First-principles data

| Compound | Space group | Method | Remark | V/N [Å³/atom] |
|---|---|---|---|---|
| Ga3AlP2Sb2 | P3m1 | PET-OMAD-S (machine-learned potential) | - | 24.2 |
| AlInBi4Se8 | P2/m | DFT-r2SCAN | doubtful: it relaxed to a cell whose proportions differ from the given one's by over 8% | 27.6 |